Simulation summary

ordered In0.25Ga0.25Al0.5N [I-42m, No. 121], -2.4% biaxial strain in the (001) plane; PET-OMat-S (machine-learned potential); volume 11.8 Å³/atom
ordered In0.5Ga0.5As0.75Sb0.25 [P3m1, No. 156], +1.6% uniaxial strain along [1-100], other dimensions held; DFT-PBEsol; energy relative to the unstrained cell 1.937 meV/atom; uniaxial stress, positive in tension 1.411 GPa
SrPtSb [P-6m2, No. 187]; DFT-PBEsol (remark: doubtful: two programs disagree under PBEsol); resistivity at 300 K 28.5 μΩ cm
Ta3CuAl2 [Pm, No. 6]; optB88-vdW; density of states within about 0.2 eV of the Fermi level 0.574 states/eV per atom